Calculated properties

excess Si atom in non-crystalline TiN, largest interstitial voids as initial sites, relaxed, arithmetic mean over sites / r2SCAN (remark: this method missed its lab check; a learned potential made the glass; the glass settled further at some sites; single hops understate the barrier to diffusion) / barrier of the easiest single hop: 1.92 eV / solution energy at the easiest hop's saddle (against bulk Si): 2.48 eV
Ce(Hf) substitutional point defect at the 180° domain wall with (100) wall plane in FE orthorhombic Pca2_1 HfO2, wall without tetragonal-mode reversal or polar-layer shift, moving with O kept inside its cation tetrahedron, one q = 0 defect per 51 Å² of wall, located at (0, 0, 0) in the non-polar parent cell / HSE06 on r2SCAN+rVV10 geometries (remark: not checked against measurements; the fixed cell favours places midway through a step; depends on the cell's width) / barrier for the wall to step through the defect (easier direction): 0.081 eV / barrier for the wall to step through the defect (harder direction): 0.082 eV / highest overall climb for the wall to pass the defect (easier direction): 0.427 eV / highest overall climb for the wall to pass the defect (harder direction): 0.431 eV
gas-phase reaction Ta(OMe)5 + SiH4 → TaH(OMe)4 + SiH3(OMe) / transition-state theory on PBE0-D3(BJ) (remark: not checked against measurements; the saddle lies below the separated products) / log10 of the rate per molecule in s⁻¹ under 100 Pa of the co-reactant (200 °C): -1.3 / log10 of the rate per molecule in s⁻¹ under 100 Pa of the co-reactant (300 °C): -0.8 / log10 of the rate per molecule in s⁻¹ under 100 Pa of the co-reactant (400 °C): -0.4
gas-phase dissociative ionization e⁻ + Hdmae → NMe2⁺ + CH2CH2OH + 2 e⁻, parent molecule: 2-dimethylaminoethanol / B2GP-PLYP-D3(BJ)//ωB97X-D3(BJ) (remark: this method's mean absolute error is over its lab check's limit; a ground state's spin is unsure; the ion is taken intact, though it has a lower isomer) / thermochemical threshold energy at 0 K: 12.13 eV
silicon, As–vacancy pair (E center), charge 0, spin 1/2, about Cs symmetry, nucleus: Si with 3 Si at 2.34 Å, with the most spin / r2SCAN on HSE06 geometries / net spin on the atom (in its Voronoi cell): 0.526 electrons
gas-phase dissociative electron attachment e⁻ + MoCp2F → MoCp2⁻ + F / r2SCAN-D4//ωB97X-D3(BJ) (remark: not checked against measurements) / thermochemical threshold energy at 0 K: 4.11 eV
exchange reaction MoF5(g) + Al(CH3)2Cl(g) → MoClF4(g) + Al(CH3)2F(g) / CCSD(T)//ωB97X-D3(BJ) (remark: not checked against measurements) / reaction enthalpy at 298 K: -32.9 kJ/mol
the gas-phase reaction [B(OMe)3]2 → 2 B(OMe)3 / CCSD(T)//PBE0-D3(BJ) (remark: not checked against measurements; the dimer is a loose pair) / dissociation enthalpy at 298 K: 24.8 kJ/mol
fragmentation of gaseous AlCl(NiPr2)⁺ to Al(NiPr2)⁺ and a neutral Cl atom / ωB97M-V//ωB97X-D3(BJ) (remark: not checked against measurements) / dissociation energy at 0 K: 4.60 eV
substitutional Cl on the Ni site at the NiAl(110)/Ru(0001) coincidence interface, substituting on the most open Ni site, one solute atom per 0.93 nm², matched at 8:15 surface cells, rotated by 30°, Ru strained by -0.2% and -2.2% / r2SCAN (remark: not checked against measurements; an idealized interface, with no sites tried inside the Ru) / segregation energy from a substitutional site in bulk NiAl (negative if bound): -1.59 eV
a-GaZnO (Ga:Zn = 1:1), O atom (neighbours Ga at 1.85 Å (which has 4 O), Ga at 1.92 Å (4 O), Ga at 2.01 Å (5 O), Zn at 2.22 Å (4 O); 2.58 Å from the defect) at an O vacancy (charge +2; the missing O was bonded to 1 Ga and 3 Zn; nearest metals Ga at 2.1 Å, Zn at 2.2 Å, Zn at 2.2 Å, Zn at 2.2 Å and Ga at 3.0 Å) / LAK on r2SCAN geometries (remark: such values missed their lab check; a learned potential made the glass; includes a lasting rearrangement of the glass; the sign means little, as η is near 1) / quadrupole coupling C_Q of ¹⁷O: -2.99 MHz / field-gradient asymmetry η: 0.90
gas-phase dissociative ionization e⁻ + SiH2(thf) → SiH(thf) + H⁺ + 2 e⁻, thf: tetrahydrofuran / r2SCAN-D4//ωB97X-D3(BJ) (remark: not checked against measurements) / thermochemical threshold energy at 0 K: 16.77 eV
zinc-blende cadmium sulfide, Ru incorporated on the Cd sublattice / HSE06 / highest stable charge: 2 e / lowest stable charge: 0.00 e
interstitial H in amorphous In-Ga-Zn oxide (In:Ga:Zn = 2:3:1), charge -1, as a hydroxyl whose O is bonded to Ga at 1.90 Å, Ga at 1.98 Å, with the next O 1.65 Å from H / r2SCAN (remark: a learned potential made the glass; this method's wavenumbers just missed their lab check) / harmonic O-H stretch wavenumber: 2980 cm-1 / O-H bond length: 1.003 Å / Bader charge of H: 0.64 e
amorphous InGaZnO4 of low density (4.75 g/cm³), O atom (bonded to 3 In and 1 Ga; 3.37 Å from the defect) at an O vacancy holding one H (charge -1; as H on metal; the missing O was bonded to 2 In and 1 Zn; nearest metals In at 1.4 Å, In at 2.4 Å, Zn at 2.6 Å, Ga at 3.1 Å and In at 3.7 Å) / r2SCAN (remark: such values missed their lab check; a learned potential made the glass; metals trap two of the electrons, and in HSE06 such forms are almost never as stable as charge +1) / quadrupole coupling C_Q of ¹⁷O: 2.49 MHz / field-gradient asymmetry η: 0.43
Si–O cleavage by HF at Si(OH)2-O in the Si(OH)2O(SiH2O) ring (strained-SiO2 cluster model, aqueous), 3 added explicit waters, c(etchant) = 1 mol/L, along the associative path / ωB97M-V/SMD//B3LYP-D4 (remark: this method missed its lab check; the change with temperature is unreliable) / Gibbs energy barrier at 80 °C (largest rise from the reactants or any minimum reached first): 39.8 kJ/mol / log10 of the Eyring rate per bond in s⁻¹ (80 °C, 1 mol/L of etchant): 7.0
gas-phase reaction HfCl4(OMe2) → HfCl4 + Me2O / r2SCAN-D4//PBE0-D3(BJ) (remark: not checked against measurements) / bond dissociation enthalpy at 298 K: 65.6 kJ/mol
Cl-covered Ag(111) (3.5 Cl atoms per nm² on the terrace), etch step *AgCl + *Cl → AgCl2(g) (the Ag is an adatom, and takes Cl from the terrace), lateral cell area of 1.15 nm² / r2SCAN+rVV10 / Ag-Cl distance at the transition state (a bond that the reaction forms): 2.72 Å / Ag-Cl distance at the transition state (a bond that the reaction breaks, shorter of two): 2.65 Å / Ag-Cl distance at the transition state (a bond that the reaction breaks, longer of two): 3.19 Å / lower bound on the transition state's imaginary frequency: 34 cm-1
a-TiO2 (4.1 OH/nm²), TiCl4 adsorbed on a full inhibitor layer of butanethiol (bound by BuSH + OH* → C4H9S* + H2O; 2.7 per nm²), 1.46 nm² supercell, gas pressure 10 Pa / transition-state theory on ωB97M-V//r2SCAN+rVV10 (remark: not checked against measurements; one patch of a glass that a learned potential made; with estimated vibrations) / log10 of the equilibrium fractional coverage by the intact molecule, ignoring reactions (250 °C): 0.0
monoclinic hafnium oxide [P21/c, #14], Au at an interstitial site, N↑ − N↓ equivalent to 0 μB at q = +3 and 1 μB at q = +2 / DD-r2SCAN (remark: one charge is never the lowest (negative U); such values missed their lab check) / emission width at 0 K (electron capture at charge +3): 0.67 eV
gaseous isopropanol (iPrOH), O atom (bonded to H and C), isolated, in vacuum / r2SCAN on r2SCAN+rVV10 geometries / Bader charge of O (ground state): -1.24 e / Bader charge of O (with the core hole, counting its charge): -0.73 e
Ge + Zr system (two neutral atoms in free space), unrestricted formalism, lowest electronic state obtained / scalar-relativistic r2SCAN / net number of unpaired spins (0.7 Å apart): 2 / net number of unpaired spins (0.8 Å apart): 2 / net number of unpaired spins (0.9 Å apart): 2 / net number of unpaired spins (1 Å apart): 2 / net number of unpaired spins (1.1 Å apart): 2 / net number of unpaired spins (1.2 Å apart): 2
acetone adsorbed on bare Ge(100), with buckled dimers (p(2×2)), undissociated, 0.78 molecules/nm² / HSE06-D3//r2SCAN+rVV10 (remark: the same calculation in r2SCAN+rVV10 missed its lab check) / adsorption energy (negative if bound): -0.97 eV
cubic boron arsenide, Sn incorporated on the B sublattice, N_defect = 1e20 cm^-3, charge state +1, free-carrier scattering omitted / PBEsol (partly with r2SCAN force constants) + T-matrix and Boltzmann transport (remark: the same calculation in r2SCAN missed its lab check on dopants that give free carriers; from a small supercell, whose images affect the defect strongly) / mean phonon-defect scattering rate from the force-constant change alone (1.5 THz): 0.16 ns⁻¹ / mean phonon-defect scattering rate from the force-constant change alone (2 THz): 0.58 ns⁻¹ / mean phonon-defect scattering rate from the force-constant change alone (3 THz): 6.3 ns⁻¹ / mean phonon-defect scattering rate from the force-constant change alone (4 THz): 97 ns⁻¹ / mean phonon-defect scattering rate from the force-constant change alone (6 THz): 46 ns⁻¹ / mean phonon-defect scattering rate from the force-constant change alone (8 THz): 29 ns⁻¹